Simulation summary

Formula & System & Functional & Remark & Result \\
\hline
hydroxylated anatase TiO$_{2}$(001) bearing 4.7 terminal OH groups per nm² & etch step *Ti + *OH + HF(g) + NH3(g) → *Ti-F + H2O(g) + NH3(g) (HF turning OH into H2O, with NH3 as the proton's relay), cell area 1.28 nm² & HSE06-D3(BJ)//r2SCAN+rVV10 & not checked against measurements; a barrierless path may exist; a higher saddle may lie on the way; the product is barely a minimum; the saddle covers only a later part of the step; the saddle covers only part of the step & reverse barrier (from the adsorbed products) 0.04 eV \\
hydroxylated (110) face of rutile SnO$_{2}$ with 4.7 terminal OH and 4.7 bridging OH per nm² & reaction O-H* + O-Sn(NMe2)3* → (O)2Sn(NMe2)2* + HNMe2 (later ligand exchange; following O-H* + Sn(NMe2)4 → O-Sn(NMe2)3* + HNMe2; the grafted Sn is bonded to one O and one OH of the surface), surface supercell of 1.29 nm² & HSE06-D3(BJ)//r2SCAN+rVV10 & r2SCAN+rVV10 missed its lab check on barriers; a lower path may exist; other bonds change too; sensitive to the slab's thickness & reverse barrier (from the adsorbed products) 0.50 eV; overall barrier (largest rise from any state to a later one, desorption included) 0.82 eV \\
Si(100)-(2×1), with one F on each dimer atom & etch step (*Si)2(*SiF)Si• + SF6(g) → (*Si)2(*SiF)SiF + SF5(g) (the dangling bond taking F from SF6), 1.18 nm² cell & r2SCAN+rVV10 & this method missed its lab check on barriers; its electronic state is in doubt; semilocal DFT tends to lower or remove radicals' barriers & reverse barrier (from the adsorbed products) 1.92 eV \\
fluorinated monoclinic ZrO2(-111), with 18.0 F per nm² & etch step *ZrF5 + HCl(g) → *ZrF5-Cl + H (on 1 O) (HCl splitting its H-Cl bond), in-plane cell area of 1.33 nm² & HSE06-D3(BJ)//r2SCAN+rVV10 & not checked against measurements; a lower path may exist; a surface atom is also pulled from its site; other bonds change too; the product isn't quite the equation's; the surface is metastable, as it has a lower form & reverse barrier 0.36 eV \\
Ge(110) with a monolayer of H (one on each outermost Ge atom) & etch step (*Ge)(*GeH)2GeH + H2O(g) → (*GeH)2GeH(OH) + *GeH (H2O breaking the Ge-Ge back bond), in-plane cell area of 1.36 nm² & r2SCAN+rVV10 & this method missed its lab check on barriers; a higher saddle may lie on the way; the saddle covers only a later part of the step; the saddle covers only part of the step & reverse barrier 0.65 eV \\
O vacancy near the interface of amorphous Al$_{2}$O$_{3}$ on bixbyite In$_{2}$O$_{3}$(001) & 7.3 Å into the bixbyite In2O3 from interface 1, total charge 0, reaction: the O vacancy + H2 → 2 H on its cations & RPBE & one path at one site in one model; an end point may not be fully relaxed; may include a change elsewhere in the stack; not checked against measurements & reverse barrier 1.14 eV \\
Si$_{4}$O$_{5}$N$_{2}$/Si(001) interface & Si dangling bond (backed by three Si, a model of the Pb1 centre) near the interface, 1.0 Å into the Si from interface 2, total charge 0, reaction: Si-H + H2O → Si-OH + H2 & DFT-r2SCAN & one path at one site in one model; the bonds that change differ from those named; the products have a lower arrangement; not checked against measurements & reverse barrier 1.47 eV; reaction energy (final less initial state) 0.63 eV \\
otherwise H-covered Si(001)-2×1 & reaction SiH2Cl2(g) → SiH2Cl* + Cl* (dissociative adsorption; SiH2Cl goes to the As atom and Cl to the Si atom) at the two atoms of one dimer (bare Si and bare As), 2.36 nm² cell & HSE06-D3(BJ)//r2SCAN+rVV10 & r2SCAN+rVV10 missed its lab check on barriers; a barrierless path may exist; a lower path may exist; its electronic state is in doubt & reverse barrier 0.72 eV \\
Si dangling-bond defect of the Si_2O≡Si type near the interface of HfO$_{2}$ on Si(001) & 0.6 Å into the Si from interface 2, the lower (001) face of Si against HfO2, total charge 0, reaction: Si• + NH3 → Si-NH2 + H & LC-ωPBE & one path at one site in one model; the bonds that change differ from those named; the released atom ends up bonded, not free; not checked against measurements & reverse barrier 0.70 eV \\
4H-SiC(000-1), with one F on each top C atom & etch step F2(g) → F (near the surface, with no covalent bond to it) + F (on its neighbour Si), with the surface's C-Si parted (the first reaction of F2 near the C-Si back bond of (*Si)3CF), cell area 0.98 nm² & HSE06-D3(BJ)//r2SCAN+rVV10 & r2SCAN+rVV10 missed its lab check on barriers; another bond may react more easily; its electronic state is in doubt; on the hexagonally stacked one of this polytype's two terraces & reverse barrier 1.50 eV \\
Si(001)-(2×1) with H on the surrounding sites and one subsurface Ga atom right under the reaction site & reaction Ge2H6(g) → GeH3* + GeH3* (dissociative adsorption) at the two atoms of one dimer (bare Si and bare Si), surface supercell of 2.36 nm² & RPBE//r2SCAN+rVV10 & r2SCAN+rVV10 missed its lab check on barriers; other bonds change too; the product isn't quite the equation's & reverse barrier 0.85 eV \\
(001)-oriented silicon with an otherwise bare 2×1 surface and rebonded SB step edges & reaction CH3* + H* → CH4(g) (recombinative desorption) at the two atoms of the upper terrace's last dimer (Ge-CH3 and Ge-H), surface supercell of 4.73 nm² & HSE06-D3(BJ)//r2SCAN+rVV10 & r2SCAN+rVV10 missed its lab check on barriers; a higher saddle may lie on the way; a structure isn't fully relaxed; other bonds change too; the steps were kept buckled, though a level form with spins is lower in some methods; the surface rearranged as it relaxed & reverse barrier (from the adsorbed products) 1.54 eV \\
bare Mo(110) & reaction SiCl4 → SiCl3* + Cl* (dissociative adsorption), 1.12 nm² cell & rev-vdW-DF2//r2SCAN+rVV10 & r2SCAN+rVV10 missed its lab check on barriers; other bonds change too & reverse barrier 4.99 eV \\
α-cristobalite SiO2(101) with 4.9 single silanols per nm² & etch step (*CH2)SiF2(CH3) + HF(g) + NH3(g) → *CH3 + NH3(g) + SiF3(CH3)(g) (HF breaking the last Si-C back bond, with NH3 as the proton's relay), 1.63 nm² cell & RPBE//r2SCAN+rVV10 & r2SCAN+rVV10 missed its lab check on barriers; a higher saddle may lie on the way; the saddle covers only a later part of the step; the saddle covers only part of the step & reverse barrier (from the adsorbed products) 2.67 eV \\
bare MgO(100) slab & etch step SF4(g) → F (on 1 Mg) + SF3 (on 2 Mg and 1 O) (SF4 breaking its S-F bond), in-plane cell area of 1.41 nm² & rev-vdW-DF2//r2SCAN+rVV10 & not checked against measurements; a barrierless path may exist; the path starts from an adduct; the saddle covers only a later part of the step; the saddle covers only part of the step & reverse barrier 0.10 eV \\
β-Ga$_{2}$O$_{3}$(010) slab with a fluorinated surface holding 11.6 F per nm² & ligand transfer F* + SiCl4 → Cl* + SiFCl3, which hands Cl to a top Ga atom (originally bonded to 3 F and 2 O; already with 2 Cl in place of as many F), cell area 1.37 nm² & HSE06-D3(BJ)//r2SCAN+rVV10 & r2SCAN+rVV10 missed its lab check on barriers; other bonds change too; the surface is metastable, as it has a lower form & reverse barrier (from the adsorbed products) 2.43 eV \\